Calculated properties

trigonal TiSnS4 (space group #164), +1.6% biaxial strain in the (0001) plane | r²SCAN+rVV10 | V/N: 22 Å^3/atom